Computed values

According to r²SCAN, a (11-20) slab of rhombohedral Ga2Al2N3P (R3m, No. 160) (4.9 Å slab) has a surface energy of 1.30 J/m2.

At the HSE06 level, the (0001) surface of Ni3Ge2 (R-3m) (12.2 Å film) shows a theoretical band gap of 0.00 eV.

According to HSE06, Se_P in a sheet of LiAlP2S6 (1 of 8 replaced) (remark: doubtful: it includes the strain energy of another functional's geometry) has a substitution energy of 3.57 eV.

At the PBEsol level, the (110) surface of MgNbCo2 (Fm-3m) (10.6 Å film) shows a work function of 4.31 eV.

At the r2SCAN+D3(BJ) level, an atomically thin sheet of orthorhombic silicon diphosphide (Pnma, No. 62) (3-layer slab) shows an ionization energy of 5.78 eV.

At the LDA level, hexagonal iron germanide (Fe2Ge) (P-62m, No. 189) shows a density of states within about 0.4 eV of the Fermi level of 0.824 states/eV per atom, a spin polarisation near the Fermi level of -62.27 % and a largest spin moment on one atom of 2.216 μB.

According to r²SCAN, a (110) slab of orthorhombic AuAsTe (Pnma, No. 62) (8.5 Å slab) has a density of states within about 0.2 eV of the Fermi level of 0.419 states/eV per atom.

According to r2SCAN+D3(BJ), monoclinic Cu2VSe3S (Cm, No. 8) has a mean distance from S to its 3 nearest neighbours of 2.216 Å and a mean distance from Se to its 3 nearest neighbours of 2.355 Å.

At the MN15-L level, Br_Se in tetragonal Ag2AlBSe4 (I-4, No. 82) (1 of 16 replaced) shows a net spin moment of the cell of 1 μB and a largest spin moment on one atom of 0.203 μB.

According to r²SCAN, a (100) slab of orthorhombic palladium bismuth arsenide (Pd4BiAs3) (Imm2, No. 44) (9.7 Å slab) has a surface energy of 0.69 J/m2.

At the HSEsol level, Co_Ni (next to 6 Fe and 6 Ni) in trigonal Fe2Ni7 intermetallic (P-31m, No. 162) (1 of 21 replaced) (remark: doubtful: the cells may be in different spin or electronic states, so their differences needn't come from the stated change) shows a density of states within about 0.4 eV of the Fermi level of 0.361 states/eV per atom, a spin polarisation near the Fermi level of -46.17 %, a net spin moment of the cell of 35.99 μB and a largest spin moment on one atom of 3.270 μB.

According to AM05, a (001) slab of NaCl-type strontium sulfide (17.9 Å slab) has an electron affinity of 1.67 eV.

At the PBEsol level, TiMnCu4Ga2 (P4/mmm) shows a density of states within about 0.4 eV of the Fermi level of 0.393 states/eV per atom, a spin polarisation near the Fermi level of 7.14 % and a largest spin moment on one atom of 3.476 μB.

According to DSH, orthorhombic ordered Hg0.25Mg0.75Te (Pmm2, No. 25) has a theoretical band gap of 2.48 eV.

According to r2SCAN+rVV10, a (110) slab of cubic ruthenium cobalt gallium germanide (RuCoGaGe) (F-43m, No. 216) (6.2 Å slab) has a density of states within about 0.2 eV of the Fermi level of 0.661 states/eV per atom.

At the r2SCAN+rVV10 level, Mn_Co in monoclinic RuCo2CuAl4 intermetallic (C2/m, No. 12) (1 of 8 replaced) shows a substitution energy of 1.01 eV.

At the r²SCAN level, orthorhombic TaV3Mo4 intermetallic (Pmmm, No. 47) shows a density of states within about 0.4 eV of the Fermi level of 0.813 states/eV per atom.

At the PET-OMat-S (machine-learned potential) level, a (10-10) slab of rhombohedral ordered Mg0.5Zn0.5HfPt2 (R-3m, No. 166) (6.5 Å slab) shows a surface energy of 1.44 J/m2.

According to DD-PBE0, triclinic Y2C3N6 (P-1, No. 2) has a theoretical widest gap near the Fermi level of 4.046 eV and a theoretical gap between filled and empty levels of 4.046 eV.

According to GAM, a (110) slab of post-perovskite calcium iridate (12.1 Å slab) (remark: doubtful) has a net moment of 0.08 μB/atom.

According to MS-PBEl, a (11-20) slab of rhombohedral platinum palladium germanide (Pt2PdGe4) (R-3m, No. 166) (6.0 Å slab) has a work function of 4.59 eV.

At the MVS level, the (110) surface of TiTaNb2N4 (P4mm) (10.8 Å film) shows a theoretical band gap of 0.00 eV.

According to HSE06, trigonal Rb3HCl2 (P-3m1, No. 164) has a theoretical smallest direct gap of 4.807 eV.

At the AK13 level, Sb substituting for P (site 6 of 8) in BaP10 (Cmc21) (1 in 60) shows a theoretical widest gap near the Fermi level of 1.829 eV and a theoretical gap between filled and empty levels of 1.829 eV.